DFT results

Formula & Space group & Case & Functional & Remark & Result \\
\hline
Pu-Pt-Ga compound Pu$_2$Pt$_2$Ga & P4/mbm & - & GGA-PBEsol & not the ground state & density of states within about 0.2 eV of the Fermi level 3.021 states/eV per atom; spin polarisation near the Fermi level 78.50 %; largest spin moment on one atom 4.628 μB \\
BaCa2Cu2In2 & R-3m & - & GGA-PBEsol & - & density of states within about 0.2 eV of the Fermi level 0.821 states/eV per atom \\
Mg3RuPd2Si3 & P-62m & - & TM & - & density of states within about 0.2 eV of the Fermi level 0.439 states/eV per atom \\
MoTa$_2$Se$_4$Te$_2$ & P3m1 & - & optB88-vdW & - & density of states within about 0.2 eV of the Fermi level 0.724 states/eV per atom \\
zirconium ditelluride & R$\bar{3}$m & - & LDA & - & density of states within about 0.2 eV of the Fermi level 0.335 states/eV per atom; mean Fermi velocity 5.737 10⁵ m/s; shear modulus (Hill average) 14.04 GPa; Young's modulus (Hill average) 36.80 GPa; elastic constant C11 74.69 GPa; elastic constant C12 17.78 GPa \\
L12 Co$_3$V & - & +3% biaxial strain in the (111) plane, other dimensions held & SCAN & - & density of states within about 0.2 eV of the Fermi level 0.646 states/eV per atom; mean Fermi velocity 2.972 10⁵ m/s \\
ditantalum silicide & I4/mcm & +1.6% uniaxial strain along [100] & r²SCAN & - & density of states within about 0.2 eV of the Fermi level 0.497 states/eV per atom; energy relative to the unstrained cell 3.149 meV/atom; uniaxial stress, positive in tension 3.998 GPa \\
Pt-Ni compound PtNi$_7$ & P$\bar{6}$m2 & +1.5% uniaxial strain along [11-20] & r²SCAN & - & density of states within about 0.2 eV of the Fermi level 1.520 states/eV per atom; spin polarisation near the Fermi level -80.16 %; largest spin moment on one atom 0.774 μB \\
Fe$_6$Sc$_2$N (iron scandium nitride) & P4/mmm & on the lattice of Fe6Ga2N & GGA-PBEsol & doubtful & density of states within about 0.2 eV of the Fermi level 0.957 states/eV per atom \\
Ti$_4$FeAl$_2$O (titanium iron aluminum oxide) & P$\bar{3}$m1 & - & GAM & doubtful: it relaxed to a cell whose proportions differ from the given one's by over 8% & density of states within about 0.2 eV of the Fermi level 0.962 states/eV per atom; spin polarisation near the Fermi level -13.32 %; largest spin moment on one atom 2.795 μB \\
FeB-type titanium monosilicide & - & +4.5% shear strain between [010] and [001] & r²SCAN & - & density of states within about 0.2 eV of the Fermi level 0.284 states/eV per atom; energy relative to the unstrained cell 9.335 meV/atom; shear stress 4.468 GPa \\
Co$_2$LiSi (cobalt lithium silicide) & Fm$\bar{3}$m & on the lattice of Co2FeSi & vdW-DF & - & density of states within about 0.2 eV of the Fermi level 0.714 states/eV per atom; mean Fermi velocity 3.310 10⁵ m/s; largest spin moment on one atom 0.000 μB \\
SrCuSe2 & Cmcm & on the lattice of SrCuS2 & N12 & - & density of states within about 0.2 eV of the Fermi level 0.137 states/eV per atom \\
SrMg2Hg2 & I4/mmm & +1.6% biaxial strain in the (100) plane & GGA-PBEsol & doubtful: the k-mesh, or the interpolation on it, may be too coarse & density of states within about 0.2 eV of the Fermi level 0.552 states/eV per atom; energy relative to the unstrained cell 0.964 meV/atom; mean in-plane stress, positive in tension 0.148 GPa \\
Ir-Pt-Ni-Al compound IrPtNi$_2$Al$_4$ & I4mm & +3% uniaxial strain along [110] & GGA-PBEsol & - & density of states within about 0.2 eV of the Fermi level 0.471 states/eV per atom; energy relative to the unstrained cell 2.143 meV/atom; uniaxial stress, positive in tension 1.345 GPa \\
BaCu$_2$SnGe (barium copper tin germanide) & I4mm & +2.4% biaxial strain in the (001) plane, other dimensions held & r2SCAN+SOC & - & density of states within about 0.2 eV of the Fermi level 0.402 states/eV per atom \\